PBEsol on HSE06 geometries run on tetragonal rutile SnO2, Zn_{Sn}–Sb_{Sn} complex, charge 0, spin 1/2, about Cs symmetry, nucleus: Sn with 6 O at 2.02 to 2.10 Å, 4.8 Å from the atom with the most spin, mean of 2 alike (remark: the isotropic part lacks core polarization) finished: Fermi contact term of the ¹¹⁹Sn hyperfine interaction = 34.0 MHz, ¹¹⁹Sn dipolar hyperfine coupling T (A∥ = a_iso + 2T) = -0.25 MHz